The (100) surface of Rh2CoSe6 (space group C2/m) (9.1 Å film) was studied in HISS, where its work function equals 5.33 eV. The (100) face of tetragonal Ge2 Ni2 Sc1 (space group I4/mmm) (7.7 Å film) was studied in r²SCAN+rVV10, where its work function equals 4.50 eV. Within optB88-vdW, the (112̄0) face of trigonal As2 Hf1 P2 Ti3 (space group P3m1) (3.6 Å film) is found to have a work function of 4.99 eV. The (010) face of orthorhombic ordered Ge₂.₅Si₁.₅C (space group Imm2) (3.6 Å film) was studied in r²SCAN, where its work function equals 4.42 eV. Within vdW-DF2, the (010) surface of NiCu5 (space group Amm2) (6.3 Å film) is found to have a work function of 4.84 eV. Within HISS, the (112̄0) face of hexagonal Ge1 La2 Ni3 (space group P6̄m2) (8.2 Å film) is found to have a work function of 3.58 eV. The (110) surface of CoCu3Al (space group I4mm) (5.6 Å film) was studied in GGA-PBEsol, where its work function equals 4.67 eV. Within LDA, a (110)-oriented slab of Ni2 Pd1 Zn3 (about 8 Å thick, with Mn for the outermost Ni) is found to have a work function of 4.68 eV. The (112̄0) face of trigonal Al2 C2 Ta1 Ti3 (space group P3m1) (6.1 Å film) was studied in GGA-PBEsol, where its work function equals 3.44 eV. Within GGA-PBEsol, the (100) face of orthorhombic Hf1 Ni1 Si3 (space group Cmmm) (7.7 Å film) is found to have a work function of 4.62 eV. The (11-20) surface of Ni2AgCuAl6 (space group P3m1) (4.1 Å film) was studied in GGA-PBEsol, where its work function equals 4.64 eV. The (100) face of orthorhombic Cu5 Sn1 (space group Cmmm) (7.6 Å film) was studied in GGA-PBEsol, where its work function equals 4.51 eV. The (010) face of monoclinic Co2 La6 N1 (space group C2/m) (3.8 Å film) was studied in GGA-PBEsol, where its work function equals 2.36 eV. The (110) face of tetragonal Ba5 Ga1 Zn4 (space group P4/mmm) (8.5 Å film) was studied in HSE12s, where its work function equals 2.53 eV. The (11-20) surface of LaPdGaAl (space group R3m) (8.5 Å film) was studied in r²SCAN+SOC, where its work function equals 3.72 eV. The (110) face of tetragonal La5 P4 S1 (space group I4/mmm) (11.9 Å film) was studied in r²SCAN, where its work function equals 2.95 eV.